Calculated properties

We ran SevenNet-0 (machine-learned potential) on tetragonal AuNi6Pt (space group P4/mmm, No. 123) (biaxially strained by -0.75% in the (001) plane) and found that its E_strained − E_unstrained is 0.609 meV per atom and its average in-plane normal stress (+ tensile, − compressive) is -1.050 GPa.
When an ultrathin sheet of Sn2GeSe6 (in-plane strain: +1%, biaxial) is calculated with PBEsol, the E_strained − E_unstrained is 1.904 meV per atom and the average in-plane stress σ_2D (+ tensile, − compressive) is 0.830 N/m.
We ran PET-OMAD-S (machine-learned potential) on CsPbI3 (space group Cmcm) (-0.8% biaxial strain in the (001) plane) and found that its E_strained − E_unstrained is 0.366 meV per atom and its average in-plane normal stress (+ tensile, − compressive) is -0.171 GPa.
When rhombohedral GaRu2Mn (space group R-3m, No. 166) (biaxially strained by -0.75% in the (10-10) plane) is calculated with PET-OMat-S (machine-learned potential), the E_strained − E_unstrained is 2.000 meV per atom and the average in-plane normal stress (+ tensile, − compressive) is -3.200 GPa.